Computed values

WS₂ (P6₃/mmc), 2H polytype, in tension along [10-10], other stresses relaxed by r²SCAN+rVV10 → volume strain εV in tension at ε = 30% 18.4 %
β-Ga₂O₃, substitutional Li on the Ga site, charge +1, spin 3/2, on the Ga site with 4 O at a mean 1.84 Å, about Cs symmetry, nucleus: O with 2 Ga at 1.89 to 2.01 Å and 1 Li at 1.92 Å, 2.98 Å from the atom with the most spin, mean of 2 alike by HSE06 (remark: the ground state is unsure) → smallest-magnitude principal value of the ¹⁷O hyperfine tensor 21.1 MHz, ¹⁷O HFC principal value Aii (second largest in magnitude) 21.4 MHz, oxygen-17 hyperfine interaction tensor eigenvalue farthest from zero -103 MHz, core spin-polarisation contribution to A_iso(¹⁷O) 35.6 MHz
wurtzite AlN, complex formed by substitutional Sc on the Al site and substitutional Y on the Al site, in its lowest form at each charge by DD-r²SCAN (remark: the pair may not be bound; not checked against measurements) → lowest principal value of the elastic dipole tensor for q = +1, EF = E_VBM (positive = expansive) 23.8 eV, P2 (principal elastic dipole components ordered P1 ≤ P2 ≤ P3, positive = expansive), q = +1, EF = E_VBM 26.6 eV, largest principal value of the elastic dipole tensor in charge state +1 with the Fermi level at the VBM (positive for lattice expansion) 29.0 eV
Ni₃Al (Pm-3m), randomly located nickel vacancy defects (V_Ni), 12.0 per 100 lattice sites, or 16% of the Ni sites, begun with parallel moments by PBEsol (remark: a cell changed shape, which a film might not allow) → density ρ 6.94 g cm⁻³, ΔV/V0 vs. the defect-free crystal with equal site count (uncertainty ≥ 0.5 percentage points) -3.7 %
amorphous mixed oxide of indium, gallium and zinc in the atomic proportions 3:2:1, Ga atom (bonded to 5 O; 2.44 Å from the defect) at interstitial H (charge -1; as a hydroxyl; nearest metals Ga at 2.4 Å, In at 2.8 Å, Zn at 2.9 Å, Zn at 3.0 Å and Ga at 3.6 Å) by LAK on r²SCAN geometries (remark: such values missed their lab check; a learned potential made the glass; it may ionize in a larger cell; metals trap two of the electrons, and in HSE06 such forms are almost never as stable as charge +1; includes a lasting rearrangement of the glass) → C_Q(⁷¹Ga) 18.3 MHz
gas-phase dissociative electron attachment e⁻ + BMe2(dmp) → BMe2⁻ + dmp, dmp: 3-dimethylaminopropyl by B2GP-PLYP-D3(BJ)//ωB97X-D3(BJ) (remark: not checked against measurements) → thermodynamic threshold (T = 0 K) 4.86 eV
monoclinic HfO₂ (P2₁/c), complex formed by substitutional Ba on the Hf site and Cu at an interstitial site, in its lowest form at each charge by HSE06 (remark: not checked against measurements) → trap level Et − Ev (−/3−) 5.16 eV, ∂(ε(-1/-3) − E_VBM)/∂P 24 meV/GPa, pressure derivative of the (-1/-3) level depth below the conduction-band minimum -23 meV/GPa
baddeleyite (ZrO₂), complex formed by substitutional C on the O site and substitutional Mg on the Zr site, charge +1, spin 1/2, on the O site with 3 Zr at a mean 2.09 Å, about C1 symmetry, nucleus: C with 2 O at 1.36 to 1.40 Å, 1 Mg at 2.10 Å and 1 Zr at 2.36 Å, part of the defect and with the most spin by HSE06 (remark: this charge is never the stable one) → isotropic HFCC for ¹³C 71.9 MHz, dipolar ¹³C hyperfine coupling constant T (A∥ = a_iso + 2T) 62.1 MHz, spin density integrated over the atom's Voronoi cell 0.536 electrons, site-projected net spin of s character (PAW sphere) 0.020 electrons, p-orbital spin population in the atom's PAW sphere 0.304 electrons
Ru(0001) (clean), band of the antisymmetric Ti-Cl stretch of Cl bonded to Ru and Ti (one mode per cell) at the reacting site before the step TiCl3* → TiCl2* + Cl* (earlier: TiCl4 dissociates at its bond to Cl), 1.0 nm² cell by r²SCAN+rVV10 → average bond length for the stretching mode 2.322 Å, Cartesian IFC between the bonded atoms in the bond direction 7.3 eV/Å²
AlH(CH₃)₂I* + Cu* → AlH(CH₃)I* + Cu(CH₃)* step on Al/Cu-terminated η2-phase CuAl(001) in the b < c < a axis setting by rev-vdW-DF2 (remark: this method puts whole depositions too far uphill) → energy change of the surface reaction, each species adsorbed on its own -0.55 eV
the reaction Si3H8* → SiH3SiH2* + SiH3* on Si-terminated tetragonal MoSi2(112) precovered with 8.1 Cl per nm², 1.24 nm² cell by harmonic transition-state theory on optB88-vdW//rev-vdW-DF2 (remark: the same calculation in rev-vdW-DF2 missed its lab check on clean surfaces' barriers; the layer has a lower arrangement that the search missed; the surface itself rearranges; the layer rearranges into a higher form than its reference, and a lower one may exist; may include a further rebuilding of the surface; DFT didn't follow the whole path) → decadic logarithm of the reactive sticking coefficient at 300 °C in the absence of blocking by the layer -27.2
a single Os adatom on W(110) by r²SCAN+rVV10 → shortest interatomic distance to W at the equilibrium adsorption site (lowest in energy) 2.40 Å, height above the topmost atom of the clean surface at the most stable adsorption site 1.78 Å, Bader charge in the ground-state adsorption site -0.82 e, magnitude of the adatom's Hirshfeld magnetic moment (spin only) at the lowest-energy site 0.00 μ_B